Computed values

tetragonal W8Cr [I4/mmm] by r2SCAN+rVV10 -> N(E) within ~0.4 eV of EF 0.492 states/eV per atom
Ta4MoSSe9 [Cm], As substituting for Se (site 9 of 9), 1 in 27 by r2SCAN+D3(BJ) -> N(E) within ~0.4 eV of EF 0.595 states/eV per atom
hP12-tungsten diboride [P6_3/mmc], Y-for-W substitution (Y_W), 25% Y-doped by DFT (r2SCAN) -> N(E) within ~0.4 eV of EF 0.249 states/eV per atom
orthorhombic Pd5Cu3 [Cmmm], Li-for-Cu substitution (Li_Cu) (next to 2 Cu and 10 Pd), on 1 of 12 sublattice sites by DFT (r2SCAN) -> N(E) within ~0.4 eV of EF 0.813 states/eV per atom
indium(II) telluride-II, Zr-for-In substitution (Zr_In), on 1 of 16 sublattice sites by v2-sregTM -> N(E) within ~0.4 eV of EF 0.452 states/eV per atom
cubic SrIn5 [F-43m], neutral Sr-on-In antisite (Sr_In) (6-fold site), 24-atom supercell by OFR2 -> N(E) within ~0.4 eV of EF 0.495 states/eV per atom
monoclinic Au5Ag2Cu [C2/m], neutral Au vacancy (V_Au) (next to 8 Au and 4 Cu), 32-atom supercell by hybrid DFT (HSE06) -> N(E) within ~0.4 eV of EF 0.237 states/eV per atom
MAX-phase Mo2GaC, F-for-C substitution (F_C), on 1 of 8 sublattice sites by BEEF-vdW -> N(E) within ~0.4 eV of EF 0.610 states/eV per atom
Y2CoIn8 [Cmmm], Hf substituting for Y, 1 in 6 by r2SCAN+rVV10+SOC -> N(E) within ~0.4 eV of EF 0.379 states/eV per atom
hexagonal Y2IrGa3 [P6_3/mmc], Si-for-Ga substitution (Si_Ga), on 1 of 18 sublattice sites by HISS -> N(E) within ~0.4 eV of EF 0.364 states/eV per atom
trigonal Nb2W2S7Te [P3m1] by rev-vdW-DF2 -> N(E) within ~0.4 eV of EF 0.436 states/eV per atom
rhombohedral HgCoS2 [R-3m] by hybrid DFT (HSE06) -> N(E) within ~0.4 eV of EF 0.389 states/eV per atom
monoclinic NaAg2Tl3S6 [C2/m] by DFT-PBEsol -> N(E) within ~0.4 eV of EF 0.314 states/eV per atom, modulus of rigidity (Hill average) 24.04 GPa, aggregate Young's modulus Y (VRH) 63.30 GPa, max. Γ phonon freq. (computed cell) 256.5 cm⁻¹, ΔE_mix vs. R-3m AgTlS2 and R-3m NaTlS2 11.68 meV/atom, Poisson's ratio from the Hill-averaged bulk and shear moduli 0.317
tetragonal Pt9CuZn2 [P4/mmm] by DFT (r2SCAN) -> N(E) within ~0.4 eV of EF 0.735 states/eV per atom
trigonal TiMo3S7Te [P3m1] by DFT (LDA) -> N(E) within ~0.4 eV of EF 0.300 states/eV per atom
tetragonal Ir2CuZn5 [I4/mmm] by DFT (r2SCAN) (remark: doubtful) -> N(E) within ~0.4 eV of EF 0.325 states/eV per atom
Sc2Hf3NbN6 [C2/m], P substituting for N (site 1 of 2), 1 in 18 by DFT (r2SCAN) -> N(E) within ~0.4 eV of EF 0.259 states/eV per atom
tetragonal Ti2CrAg [P4/mmm], Fe-for-Cr substitution (Fe_Cr), 12.5% Fe-doped by DFT (LDA) -> N(E) within ~0.4 eV of EF 0.983 states/eV per atom
cubic Ba2MgIrO6 [Fm-3m], Li-for-Mg substitution (Li_Mg), on 1 of 4 sublattice sites by DFT (r2SCAN) (remark: not the ground state) -> N(E) within ~0.4 eV of EF 0.367 states/eV per atom, spin polarization near the Fermi level 40.22 %, maximum local spin moment 1.348 Bohr magnetons
rhombohedral Ni3InSnS2 [R-3m] by DFT (r2SCAN) -> N(E) within ~0.4 eV of EF 0.440 states/eV per atom
WSeTe, Ga-for-W substitution (Ga_W) in a sheet, 6.25% Ga-doped by hybrid DFT (HSE06) -> N(E) within ~0.4 eV of EF 0.151 states/eV per atom
rhombohedral Y5Zr3N8 [R-3m], neutral Y vacancy (V_Y) (site 2 of 3), 32-atom supercell by DFT-PBEsol -> N(E) within ~0.4 eV of EF 0.132 states/eV per atom
hexagonal ZrNi6Si4 [P-6m2], Ge-for-Si substitution (Ge_Si) (6-fold site), 25% Ge-doped by WC (remark: doubtful: the average over energy may be far from the value at the Fermi level itself, and can even change the other way) -> N(E) within ~0.4 eV of EF 0.511 states/eV per atom
Ta3CN2 [P-6m2], Si substituting for C, 1 in 8 by DFT (r2SCAN) -> N(E) within ~0.4 eV of EF 0.408 states/eV per atom
monoclinic Co3Pd2Ni5 [Cm], neutral Co-on-Pd antisite (Co_Pd) (next to 5 Co, 3 Ni and 5 Pd), 30-atom supercell by hybrid DFT (HSE06) (remark: doubtful: the cells may be in different spin or electronic states, so their differences needn't come from the stated change) -> N(E) within ~0.4 eV of EF 0.298 states/eV per atom, spin polarization near the Fermi level -22.41 %, total magnetization of the cell 34.59 Bohr magnetons, maximum local spin moment 2.324 Bohr magnetons
rhombohedral Ti2HfNb2C5 [R3m], W-for-Nb substitution (W_Nb) (site 2 of 2), on 1 of 8 sublattice sites by r2SCAN+SOC -> N(E) within ~0.4 eV of EF 0.265 states/eV per atom
tetragonal Sr2CuO2ClBr [I4mm] by hybrid DFT (HSE06) -> N(E) within ~0.4 eV of EF 0.096 states/eV per atom
orthorhombic TiNb2Al9 [Fmmm] by rMS-RPBEl -> N(E) within ~0.4 eV of EF 0.283 states/eV per atom
ScNi6Si6 [P-31m], Cu substituting for Ni, 1 in 18 by SG4 -> N(E) within ~0.4 eV of EF 0.493 states/eV per atom
triclinic HfNb5C4 [P-1], neutral C vacancy (V_C) (next to 1 Hf and 5 Nb), 30-atom supercell by r2SCAN+SOC -> N(E) within ~0.4 eV of EF 0.495 states/eV per atom
cubic yttrium iridate [Fd-3m], In-for-Ir substitution (In_Ir), on 1 of 8 sublattice sites by DFT (r2SCAN) -> N(E) within ~0.4 eV of EF 0.413 states/eV per atom
monoclinic Ti3SnC [C2/m], W-for-Ti substitution (W_Ti) (site 2 of 2), on 1 of 18 sublattice sites by hybrid DFT (HSE06) -> N(E) within ~0.4 eV of EF 0.537 states/eV per atom